Computed values

With PBEsol ΔSCF on r²SCAN+rVV10 geometries, we obtain for an O atom (bonded to H and O, and to Hf of the surface) of intact adsorbed H2O2 on bare, unpassivated (001) surface of the monoclinic polymorph of HfO₂ (adsorbate coverage of 0.95 per nm²) (remark: its lab check passed, but had no case like this; the surface is metastable, as it has a lower form; at best metastable, as a reacted form is lower; a bond of the surface opens; less sure, as electrons probably drifted into a level that the hole pulls down) an O 1s core ionization energy (relative to the vacuum level of the surface with no adsorbate, calibrated using one experimental peak) of 541.13 eV and an oxygen 1s core-electron binding energy shift (ΔCEBE) from the same level in the substrate of 4.95 eV. With r²SCAN ΔSCF on r²SCAN+rVV10 geometries, we obtain for a surface O atom (bonded to Si, and to Zr of the adsorbate; 0.5 Å below the adsorbate-free surface's top heavy atom; one of 3 alike) beside the adsorbed product of the step O-H* + (O)2Zr(C5H5)(NMe2)* → (O)3Zr(C5H5)* + HNMe2 (earlier: ZrCp(NMe2)3 binds at O-H and loses NMe2 as HNMe2, then the grafted group loses NMe2 as HNMe2 to another O-H) on amorphous SiO₂ surface at a coverage of 4.1 OH per nm² (adsorbate coverage of 0.69 per nm²) (remark: its lab check passed, but had no case like this; one small patch, and a learned potential made the glass; the surface is metastable, as it has a lower form; the product may have lower forms) an O 1s core ionization energy (relative to the vacuum level of the surface with no adsorbate, calibrated using one experimental peak) of 536.93 eV, an oxygen 1s core-electron binding energy shift (ΔCEBE) from the same level in the substrate of -1.27 eV, an initial-state component of the O 1s binding energy shift with respect to the substrate line of -0.62 eV and a final-state (screening) contribution to the O 1s binding energy shift from the substrate line of -0.65 eV.